Simulation summary

r²SCAN predicts that TiNbAl6 (P4/mmm) has an average QTAIM charge of Ti of 0.90 e, an average QTAIM charge of Nb of -0.48 e and an average QTAIM charge of Al of -0.07 e.
r²SCAN gives NiAu4Zn2 (I4/mmm) an average QTAIM charge of Ni of 0.20 e, an average QTAIM charge of Au of -0.37 e and an average QTAIM charge of Zn of 0.64 e.
r²SCAN gives Ca3Fe2Ge4 (C2/m) an average QTAIM charge of Ca of 1.37 e, an average QTAIM charge of Fe of 0.06 e and an average QTAIM charge of Ge of -1.06 e.
r²SCAN predicts that MoCoP (P-62m) has an average QTAIM charge of Mo of 0.82 e, an average QTAIM charge of Co of -0.01 e and an average QTAIM charge of P of -0.81 e.
r²SCAN predicts that TlNiPuS3 (Cmcm) has an average QTAIM charge of Tl of 0.67 e, an average QTAIM charge of Ni of 0.53 e, an average QTAIM charge of Pu of 1.85 e and an average QTAIM charge of S of -1.02 e.
r2SCAN+rVV10 gives C16H11N3O2 (P-1) an average QTAIM charge of C of 0.23 e, an average QTAIM charge of H of 0.09 e, an average QTAIM charge of O of -1.19 e and an average QTAIM charge of N of -0.77 e.
r2SCAN+U+rVV10 gives Tl2CuBr4 (P4/mmm) an average QTAIM charge of Tl of 0.70 e, an average QTAIM charge of Cu of 0.76 e and an average QTAIM charge of Br of -0.54 e.
r2SCAN+rVV10 gives C14H9BrN2O2 (P21) an average QTAIM charge of C of 0.19 e, an average QTAIM charge of H of 0.14 e, an average QTAIM charge of O of -1.00 e, an average QTAIM charge of N of -0.93 e and an average QTAIM charge of Br of -0.07 e.
r²SCAN predicts that La2V2N3 (C2/m) has an average QTAIM charge of La of 1.34 e, an average QTAIM charge of V of 1.26 e and an average QTAIM charge of N of -1.73 e.
r²SCAN predicts that LaCeMg2Hg4 (R-3m) has an average QTAIM charge of La of 1.45 e, an average QTAIM charge of Ce of 1.44 e, an average QTAIM charge of Mg of 1.41 e and an average QTAIM charge of Hg of -1.42 e.
r2SCAN+rVV10 predicts that C16H32N8O4PtS4 (P-1) has an average QTAIM charge of N of -1.32 e, an average QTAIM charge of H of 0.16 e, an average QTAIM charge of Pt of 0.27 e, an average QTAIM charge of C of 0.64 e, an average QTAIM charge of O of -1.28 e and an average QTAIM charge of S of -0.03 e.
r²SCAN gives La6InGe2 (Immm) an average QTAIM charge of La of 0.86 e, an average QTAIM charge of In of -1.94 e and an average QTAIM charge of Ge of -1.60 e.
r²SCAN gives SrLaZn10 (Pmmm) an average QTAIM charge of Sr of 1.31 e, an average QTAIM charge of La of 1.40 e and an average QTAIM charge of Zn of -0.27 e.
r2SCAN+U predicts that Sc3CrO6 (R-3) has an average QTAIM charge of Sc of 2.10 e, an average QTAIM charge of Cr of 1.86 e and an average QTAIM charge of O of -1.36 e.
r²SCAN predicts that Sc2MgPt9 (P4/mmm) has an average QTAIM charge of Sc of 1.72 e, an average QTAIM charge of Mg of 1.66 e and an average QTAIM charge of Pt of -0.57 e.
r²SCAN predicts that Yb2Au3Sn2 (R-3m) has an average QTAIM charge of Yb of 1.47 e, an average QTAIM charge of Au of -1.05 e and an average QTAIM charge of Sn of 0.10 e.
r²SCAN predicts that LaScPt2Sn2 (P-3m1) has an average QTAIM charge of La of 1.62 e, an average QTAIM charge of Sc of 1.62 e, an average QTAIM charge of Pt of -1.61 e and an average QTAIM charge of Sn of -0.02 e.
r²SCAN predicts that LaPt4Cu (P-6m2) has an average QTAIM charge of La of 1.78 e, an average QTAIM charge of Pt of -0.49 e and an average QTAIM charge of Cu of 0.19 e.
r2SCAN+rVV10 gives C6H3ClN2O4 (P212121) an average QTAIM charge of C of 0.14 e, an average QTAIM charge of H of 0.14 e, an average QTAIM charge of O of -0.47 e, an average QTAIM charge of N of 0.39 e and an average QTAIM charge of Cl of -0.18 e.
r²SCAN predicts that GaPO4·H2O (C2/c) has an average QTAIM charge of Ga of 2.10 e, an average QTAIM charge of H of 0.67 e, an average QTAIM charge of P of 3.90 e and an average QTAIM charge of O of -1.47 e.
r²SCAN predicts that BaMn2C2 (I4/mmm) has an average QTAIM charge of Ba of 1.26 e, an average QTAIM charge of Mn of 0.94 e and an average QTAIM charge of C of -1.58 e.
r²SCAN gives InTaO4 (I41md) an average QTAIM charge of In of 2.05 e, an average QTAIM charge of Ta of 3.06 e and an average QTAIM charge of O of -1.28 e.
r²SCAN predicts that Y3InC3 (Pmma) has an average QTAIM charge of Y of 1.74 e, an average QTAIM charge of In of -0.82 e and an average QTAIM charge of C of -1.47 e.
r2SCAN+rVV10 predicts that Pr2(C2O4)3·6H2O (P-1) has an average QTAIM charge of Pr of 2.37 e, an average QTAIM charge of H of 0.64 e, an average QTAIM charge of C of 1.76 e and an average QTAIM charge of O of -1.27 e.